DFT results

[MS2] SrGeSSe in P4/mmm, #123: formation energy from the elements = -1.07 eV atom⁻¹
[HSE06] TaNbPt2 in C2/m, #12: volume = 16.1 Å³/atom
[LDA] K3H2Br in P-3m1, #164: K_0 = 17 GPa
[DD-RSH-CAM] Zn2Ga3AlO8 in R-3m, #166: calculated direct gap E_g,dir = 6.604 eV
[HSE06+D3(BJ)] I3BrCl4 in Pm: formation energy from the elements = -0.36 eV atom⁻¹
[PET-OMAD-S (machine-learned potential)] HfZrB2 in Amm2, #38: Hill-averaged shear modulus G_H = 126.1 GPa, isotropic Young's modulus in the Voigt–Reuss–Hill (VRH) scheme = 302.3 GPa, polycrystalline Poisson's ratio ν (Hill average) = 0.198, speed of sound (longitudinal, polycrystalline) = 5.986 km s⁻¹, S-wave velocity of the polycrystalline material = 3.672 km s⁻¹, Debye characteristic temperature from elastic data = 514.2 K
[HISS+SOC] MgCdZn3S5 in R3m, #160: calculated direct gap E_g,dir = 3.371 eV
[PBEsol] BaCuBiSe3 in P21/m, #11 (remark: doubtful): directionally averaged hole effective mass (harmonic mean) = 1.215 mₑ
[r2SCAN] LaMg6Al2 in P4/mmm: electrical resistivity at 300 K = 13.6 micro-ohm cm
[rMS-RPBEl] Zr5TiN6 in P-3m1, #164: density of states within about 0.4 eV of the Fermi energy = 0.353 states/eV per atom
[LDA] Rb4HClBr2 in P2/m, #10, ε_[001] = -3%, uniaxial: lowest zone-centre optic mode frequency (negative when imaginary) = 28.61 cm⁻¹
[PBEsol] KLiMgTe2 in P3m1, #156: low-frequency dielectric constant = 8.1
[HISS] ZrTa3Ga2 in Fmm2, #42: density of states within about 0.2 eV of the Fermi energy = 0.396 states/eV per atom
[r2SCAN] ScInAlN3 in P-3m1: directionally averaged hole effective mass (harmonic mean) = 0.634 mₑ
[PBEsol] Au2Ga2Se3Te in C2, #5: formation energy from the elements = -0.26 eV atom⁻¹
[PET-OMat-S (machine-learned potential)] Ta3Sb in Pm-3m: formation energy from the elements = 0.07 eV atom⁻¹
[PBEsol] ZrTa2Mo in P4/mmm, #123: volume = 18.0 Å³/atom
[OFR2] Al5Si in Cmmm, #65: calculated energy gap = 0.00 eV
[HSE03] MgZn5S2Se4 in Cm, -1.5% uniaxial strain along [001], other dimensions held: calculated direct gap E_g,dir = 2.616 eV
[r²SCAN+SOC] HfAu2Mg in P4/mmm: volume = 18.3 Å³/atom
[HSE06] Zr6GaSi in Pm-3, #200: lowest zone-centre optic mode frequency (negative when imaginary) = 96.19 cm⁻¹
[r²SCAN+SOC] IrPt5 in C2/m, #12 (remark: doubtful: it includes the strain energy of another functional's geometry): formation energy from the elements = 0.05 eV atom⁻¹
[PBEsol] KNa2Sb in Fm-3m, #225: formation energy from the elements = -0.44 eV atom⁻¹
[WC] RbMg4Sb3 in P4/mmm, #123, at 4 gigapascals: calculated energy gap = 0.36 eV